dissociation of adsorbed CH3CCHC(CH2)O into adsorbed CH2CCHC(CH2)O and H on Mo(110) by rev-vdW-DF2 (remark: this method missed its lab check) => activation barrier from the adsorbed reactant 0.51 eV
the reaction Ru(PhEt)(chd)* → Ru(cyclo[CH2CHCHCHCHCH])(PhEt)* + H* on Ru(0001) precovered with 5.0 H per nm², 1.59 nm² cell, PhEt: ethylbenzene, chd: 1,3-cyclohexadiene by RPBE//rev-vdW-DF2 (remark: the search may have missed a lower arrangement of the layer; the reactant is unbound in this method, so this means little) => activation barrier from the adsorbed reactant 0.79 eV
reaction Rh(acac)(CO)2* → Rh(acac)(CO)* + CO* on Rh(111), acac: acetylacetonate by optB88-vdW//rev-vdW-DF2 (remark: the same calculation in rev-vdW-DF2 missed its lab check) => activation barrier from the adsorbed reactant 0.25 eV, energy of the transition state relative to the gas-phase reactant -3.02 eV